Simulation summary

1. gas-phase reaction [InH2(NMe2)]2 → 2 InH2(NMe2): PBE0-D3(BJ) (remark: not checked against measurements) dissociation enthalpy at 298 K 191.9 kJ/mol, reaction entropy at 298 K and 1 bar 196 J/(mol K)
2. gas-phase reaction Ta3F15 → 3 TaF5: r²SCAN+rVV10//PBE0-D3(BJ) (remark: not checked against measurements) dissociation enthalpy at 298 K 213.3 kJ/mol
3. gas-phase reaction [AlEt3]2 → 2 AlEt3: ωB97M-V//PBE0-D3(BJ) dissociation enthalpy at 298 K 96.1 kJ/mol, Gibbs energy of reaction at 298 K and 1 bar 30 kJ/mol, Gibbs energy of reaction at 500 K and 1 bar -12 kJ/mol, Gibbs energy of reaction at 700 K and 1 bar -52 kJ/mol
4. gas-phase reaction [CaF2]2 → 2 CaF2: PBE0-D3(BJ) (remark: not checked against measurements) dissociation enthalpy at 298 K 260.2 kJ/mol, reaction entropy at 298 K and 1 bar 179 J/(mol K)
5. gas-phase reaction [La(tBu)3]2 → 2 La(tBu)3: PBE0-D3(BJ) (remark: not checked against measurements) dissociation enthalpy at 298 K 164.3 kJ/mol, reaction entropy at 298 K and 1 bar 259 J/(mol K)
6. gas-phase reaction [MgI2]2 → 2 MgI2: r²SCAN-D4//PBE0-D3(BJ) (remark: not checked against measurements) dissociation enthalpy at 298 K 140.3 kJ/mol
7. gas-phase reaction [In(iBu)3]2 → 2 In(iBu)3: ωB97M(2)//PBE0-D3(BJ) (remark: the dimer is a loose pair) dissociation enthalpy at 298 K 49.7 kJ/mol
8. gas-phase reaction [ZnH(SMe)]2 → 2 ZnH(SMe): r²SCAN-D4//PBE0-D3(BJ) (remark: not checked against measurements) dissociation enthalpy at 298 K 120.3 kJ/mol
9. gas-phase reaction [InCl2(NEt2)]2 → 2 InCl2(NEt2): ωB97M-V//PBE0-D3(BJ) (remark: not checked against measurements) dissociation enthalpy at 298 K 258.7 kJ/mol, Gibbs energy of reaction at 298 K and 1 bar 184 kJ/mol, Gibbs energy of reaction at 500 K and 1 bar 134 kJ/mol, Gibbs energy of reaction at 700 K and 1 bar 86 kJ/mol
10. gas-phase reaction [ZnHEt]2 → 2 ZnHEt: PBE0-D3(BJ) (remark: not checked against measurements) dissociation enthalpy at 298 K 46.2 kJ/mol, reaction entropy at 298 K and 1 bar 156 J/(mol K)
11. the gas-phase reaction [LiEt]2 → 2 LiEt: ωB97M-V//PBE0-D3(BJ) dissociation enthalpy at 298 K 186.5 kJ/mol, Gibbs energy of reaction at 298 K and 1 bar 138 kJ/mol, Gibbs energy of reaction at 500 K and 1 bar 103 kJ/mol, Gibbs energy of reaction at 700 K and 1 bar 68 kJ/mol
12. gas-phase reaction [InMe2(SH)]2 → 2 InMe2(SH): ωB97M-V//PBE0-D3(BJ) (remark: not checked against measurements) dissociation enthalpy at 298 K 138.7 kJ/mol, Gibbs energy of reaction at 298 K and 1 bar 77 kJ/mol, Gibbs energy of reaction at 500 K and 1 bar 33 kJ/mol, Gibbs energy of reaction at 700 K and 1 bar -10 kJ/mol
13. gas-phase reaction [GaH2Et]2 → 2 GaH2Et: PBE0-D3(BJ) (remark: not checked against measurements) dissociation enthalpy at 298 K 112.4 kJ/mol, reaction entropy at 298 K and 1 bar 194 J/(mol K)
14. the gas-phase reaction [Ag(NH2)]2 → 2 Ag(NH2): PBE0-D3(BJ) (remark: not checked against measurements) dissociation enthalpy at 298 K 180.2 kJ/mol, reaction entropy at 298 K and 1 bar 172 J/(mol K)
15. the gas-phase reaction [In(OH)]2 → 2 In(OH): ωB97M(2)//PBE0-D3(BJ) (remark: not checked against measurements) dissociation enthalpy at 298 K 153.1 kJ/mol
16. gas-phase reaction [Hf(NEtMe)4]2 → 2 Hf(NEtMe)4: ωB97M-V//PBE0-D3(BJ) (remark: not checked against measurements) dissociation enthalpy at 298 K 65.0 kJ/mol, Gibbs energy of reaction at 298 K and 1 bar -23 kJ/mol, Gibbs energy of reaction at 500 K and 1 bar -78 kJ/mol, Gibbs energy of reaction at 700 K and 1 bar -131 kJ/mol